DFT results

We ran HSE06 hybrid DFT on C_O-Mg_Hf in monoclinic hafnium(IV) oxide (charge +1, spin 1/2, on the O site with 3 Hf at a mean 2.08 Å, about C1 symmetry, nucleus: O with 3 Hf at 2.08 to 2.23 Å and 1 Mg at 2.10 Å, 3.12 Å from the atom with the most spin) and found that its ¹⁷O A-tensor eigenvalue of smallest magnitude is -10.4 MHz, its intermediate-magnitude principal value of the ¹⁷O hyperfine tensor is -10.5 MHz, its largest-magnitude principal value of the ¹⁷O hyperfine tensor is -20.3 MHz and its core-polarization contribution to the ¹⁷O isotropic hyperfine coupling constant is 2.39 MHz.